DFT results

DFT (r2SCAN) run on YTe2 (P4/nmm) finished: work of adhesion to MgO(001) by r2SCAN = 0.08 J/m²
DFT (r2SCAN) run on β-tin (I41/amd) finished: work of adhesion to MgO(001) by r2SCAN = 0.09 J/m², energy of the interface with MgO(001) by r2SCAN = 1.51 J/m², wetting ratio with MgO(001) by r2SCAN = 0.09
DFT (r2SCAN) run on Sn3Nb12Sb (Pmmm), partner: MgO(001), face: (1 1 0) finished: work of adhesion to MgO(001) by r2SCAN = 1.21 J/m², wetting ratio with MgO(001) by r2SCAN = 0.29
DFT (r2SCAN) run on Sn2Ni4Sr (I4/mcm) finished: work of adhesion to MgO(001) by r2SCAN = 0.34 J/m²